Q: What does r2SCAN with spin–orbit coupling give for hole carriers in orthorhombic Sr₂CaP₂ [Cmc2₁, orthorhombic]?
A: The highest power factor over relaxation time (300 K) is 6.9 ×10¹⁰ W/(m K² s), the highest power factor over relaxation time (600 K) is 15 ×10¹⁰ W/(m K² s) and the highest power factor over relaxation time (900 K) is 20 ×10¹⁰ W/(m K² s).

Q: What does r²SCAN give for monoclinic TbMoO₄F [P2₁/c, monoclinic]?
A: The mean phonon frequency (Tb) is 136 cm-1, the mean phonon frequency (Mo) is 298 cm-1, the mean phonon frequency (O) is 447 cm-1 and the mean phonon frequency (F) is 283 cm-1.

Q: What does r2SCAN with spin–orbit coupling give for hole carriers in orthorhombic CuScHfSe₄ [Imma, orthorhombic] (remark: The undoped crystal's own electrons and holes change the coefficient by 10 μV/K or more up to 10¹⁹ per cm³ at 300 K, up to 10²⁰ at 600 K and up to 10²⁰ at 900 K, and the second set's often at heavier doping and lower temperature too. Those values, of which some even have their sign reversed, hang on the gap, and on giving electrons and holes the same relaxation time. r2SCAN usually makes a gap too narrow. HSE06 gives these bands a gap of 0.47 eV)?
A: The Seebeck coefficient at 900 K (doping 1e+18 per cm³) is 2 μV/K, the Seebeck coefficient at 900 K (doping 1e+19 per cm³) is 22 μV/K, the Seebeck coefficient at 900 K (doping 1e+20 per cm³) is 147 μV/K and the Seebeck coefficient at 900 K (doping 1e+21 per cm³) is 107 μV/K.

Task: estimate the r2SCAN+rVV10 result for B1 LaSb.
Answer: states at Fermi level with spin-orbit coupling 0.10 per eV per atom